| compound | space group | case | theory | result |
|---|---|---|---|---|
| AgAlTeS | Cc | - | hybrid DFT (HSE06) | magnetization M 0.00 μB per atom |
| VMo₇ | P4/mmm | - | phonons alone in r2SCAN, at 300 K | electron MFP at 300 K (r²SCAN, incl. SOC correction if any) 13.6 nm; ρph(300 K) from r2SCAN with any SOC correction 6.43 μΩ cm |
| Y₃NiGe₂ | Pnma | (001) surface plane, no spin | DFT (PBEsol) | E_surf 1.33 J m⁻² |
| YAu₆Si₂ | P4/mmm | - | DFT (r2SCAN) | r2SCAN resistivity of a square wire of width 8 nm at 300 K 36.9 μΩ cm |